Within HSE06, CsRbGeCl4 (I4mm) is found to have a calculated E_g^dir of 2.325 eV.

Within HSE06, ZnHg3Se2Te2 (R3m) is found to have a formation energy of -0.37 eV atom⁻¹.

Within GAM, Y2In (P63/mmc) is found to have a density of states within about 0.2 eV of the Fermi energy of 1.293 states/eV per atom.

Within WC, RbAuS2 (P4/mbm) is found to have a calculated VBM–CBM gap of 0.97 eV.

Al4Sc3Ge2 (P-62m) (at the lattice parameters of Y3Al4Ge2) was studied in r2SCAN, where its average nearest-neighbour interatomic distance equals 2.754 Å and its mean Sc-site bond distance (CN = 11) equals 3.123 Å.

MgCN2 (R-3m) (uniaxial strain ∥ [0001]: +1%) was studied in HSE06, where its calculated E_g^dir equals 5.973 eV.

Within PBEsol, Cd3HgSe3Te (Cm) is found to have a calculated VBM–CBM gap of 0.00 eV.

Mn7S3Te4 (Imm2) was studied in PBEsol (remark: not the ground state), where its atomic volume equals 25.4 Å³ per atom.